Computed values

cubic ordered Mg0.25Zn0.75Se (P-43m, No. 215); MACE-MPA-0+D3(BJ) (machine-learned potential); shear modulus (Hill average) 23.22 GPa; Young's modulus (Hill average) 61.74 GPa; elastic constant C11 78.39 GPa; elastic constant C12 51.33 GPa; elastic constant C44 33.34 GPa; Poisson's ratio (Hill average) 0.330
rhombohedral VCsCl6 (R-3, No. 148); DFT-r2SCAN (remark: doubtful); static dielectric constant 10
rhombohedral NbZrP2 (R3m, No. 160); MACE-MPA-0 (machine-learned potential); formation energy -1.1 eV per atom
orthorhombic Pd5NiHf3Mg3 (Cmm2, No. 35); SevenNet-l3i5 (machine-learned potential); volume 18 Å³ per atom
MgSn5 (P-62m), +2.25% uniaxial strain along [0001], other dimensions held; DFT-PBEsol; lowest optical phonon at the zone centre (negative if imaginary) 17.20 cm⁻¹
trigonal SnLuSbO6 (P312, No. 149); DFT-r2SCAN; electron effective mass 0.34 electron masses
trigonal VSi4C5 (P3m1, No. 156); N12-SX; calculated band gap 0.0 eV
tetragonal CuAg2AsSe4 (I-4, No. 82); r2SCAN+D3(BJ); volume 24 Å³ per atom
rhombohedral ordered Zr0.75Ti0.25Te2 (R-3m, No. 166); rVV10; formation energy -0.8 eV per atom
hexagonal Sc3LuN4 (P-6m2, No. 187); DFT-PBEsol; lowest optical phonon at the zone centre (negative if imaginary) 139.6 cm⁻¹
trigonal SnCo3Fe2 (P-3m1, No. 164); HSEsol; density of states within about 0.2 eV of the Fermi level 0.118 states/eV per atom; spin polarisation near the Fermi level 93.51 %; shear modulus (Hill average) 104.7 GPa; Young's modulus (Hill average) 264.7 GPa; elastic constant C11 347.5 GPa; elastic constant C12 114.9 GPa
tetragonal Si3Ge2Sn (I-4m2, No. 119); DFT-r2SCAN; calculated smallest direct gap 0.404 eV